- the aqueous equilibrium [Pb(HO2)(H2O2)(OH)(H2O)] + HO2⁻ ⇌ [Pb(HO2)3]⁻ + 2 H2O, ligand, in any protonation state: peroxide: ωB97M-V/SMD//B3LYP-D4 with 12 explicit outer waters (remark: this method missed its lab check; the method's mean absolute error on like measurements is 2.5 log units) log10 of the binding constant at 25 °C 2.1, standard Gibbs energy of reaction at 25 °C -11.9 kJ/mol
- [V(H<sub>2</sub>O)<sub>6</sub>]³⁺(aq) + HPO<sub>4</sub>²⁻(aq) ⇌ [V(H<sub>2</sub>PO<sub>4</sub>)(OH)(H<sub>2</sub>O)<sub>4</sub>]⁺(aq) + H<sub>2</sub>O, ligand, in any protonation state: phosphate: LC-ωPBE-D3(BJ)/SMD//B3LYP-D4 with no outer waters (remark: the same calculation in ωB97M-V/SMD missed its lab check; the method's mean absolute error on like measurements is 10.4 log units) log10 of the binding constant at 25 °C 26.1
- the aqueous equilibrium [Cu(H2O)6]²⁺ + C6H15NO3 ⇌ [Cu(C6H15NO3)(H2O)]²⁺ + 5 H2O, ligand, in any protonation state: triethanolamine: PBE0-D3(BJ)/SMD//B3LYP-D4 with no outer waters (remark: the same calculation in ωB97M-V/SMD missed its lab check; the method's mean absolute error on like measurements is 10.0 log units; a structure keeps a stray imaginary mode) log10 of the binding constant at 25 °C 15.2
- the aqueous equilibrium [Fe(C2H4NO2)(H2O)4]⁺ + C2H4NO2⁻ ⇌ [Fe(C2H4NO2)2(H2O)2] + 2 H2O, ligand, in any protonation state: glycinate: LC-ωPBE-D3(BJ)/SMD//B3LYP-D4 with no outer waters (remark: the same calculation in ωB97M-V/SMD missed its lab check; the method's mean absolute error on like measurements is 10.4 log units) log10 of the binding constant at 25 °C 10.9
- aqueous-phase ligand exchange [Ce(H<sub>2</sub>PO<sub>4</sub>)(H<sub>2</sub>O)<sub>7</sub>]²⁺ + H<sub>2</sub>PO<sub>4</sub>⁻ → [Ce(H<sub>2</sub>PO<sub>4</sub>)<sub>2</sub>(H<sub>2</sub>O)<sub>6</sub>]⁺ + H<sub>2</sub>O, ligand, in any protonation state: phosphate: r2SCAN-D4/SMD//B3LYP-D4 with no outer waters (remark: the same calculation in ωB97M-V/SMD missed its lab check; the method's mean absolute error on like measurements is 10.1 log units; Ce's f orbital was held fixed, which can move it by several kJ/mol) log10 of the binding constant at 25 °C 9.9
- reaction of [V(H<sub>2</sub>O)<sub>6</sub>]³⁺ with H<sub>2</sub>PO<sub>4</sub>⁻ in water to give [V(H<sub>2</sub>PO<sub>4</sub>)(H<sub>2</sub>O)<sub>5</sub>]²⁺ and H<sub>2</sub>O, ligand, in any protonation state: phosphate: ωB97M-V/SMD//B3LYP-D4 with 12 explicit outer waters (remark: this method missed its lab check; the method's mean absolute error on like measurements is 2.5 log units) log10 of the binding constant at 25 °C -0.3, standard Gibbs energy of reaction at 25 °C 1.9 kJ/mol
- the aqueous equilibrium [Bi(CH3N5)(OH)(H2O)4]²⁺ + CH2N5⁻ ⇌ [Bi(CH3N5)2(OH)2(H2O)2]⁺ + H2O, ligand, in any protonation state: 5-aminotetrazolate: PBE0-D3(BJ)/SMD//B3LYP-D4 with 12 explicit outer waters (remark: the same calculation in ωB97M-V/SMD missed its lab check; the method's mean absolute error on like measurements is 3.3 log units) log10 of the binding constant at 25 °C 3.9
- aqueous equilibrium [Y(C3H2O4)(H2O)5]⁺ + C3H2O4²⁻ ⇌ [Y(C3H2O4)2(H2O)5]⁻, ligand, in any protonation state: malonate: ωB97M-V/SMD//B3LYP-D4 with 12 explicit outer waters (remark: this method missed its lab check; the method's mean absolute error on like measurements is 2.5 log units) log10 of the binding constant at 25 °C 3.4, standard Gibbs energy of reaction at 25 °C -19.2 kJ/mol
- aqueous ligand exchange [Mn(H<sub>2</sub>O)<sub>6</sub>]³⁺ + C<sub>2</sub>H<sub>6</sub>O<sub>7</sub>P<sub>2</sub>²⁻ → [Mn(C<sub>2</sub>H<sub>6</sub>O<sub>7</sub>P<sub>2</sub>)(H<sub>2</sub>O)<sub>4</sub>]⁺ + 2 H<sub>2</sub>O, ligand, in any protonation state: 1-hydroxyethane-1,1-diphosphonate: PBE0-D3(BJ)/SMD//B3LYP-D4 with no outer waters (remark: the same calculation in ωB97M-V/SMD missed its lab check; the method's mean absolute error on like measurements is 10.0 log units) log10 of the binding constant at 25 °C 31.5